First-principles data

According to PBEsol, Sn3N4 (tin nitride) in Pnma, #62 (on the lattice of Zr3N4) (remark: without LO-TO splitting) has a highest Γ-point phonon frequency of 737 cm-1.

According to r²SCAN+rVV10, GaSb3STe5 in R3m (at 1 GPa) has a volume change of -2.813 %.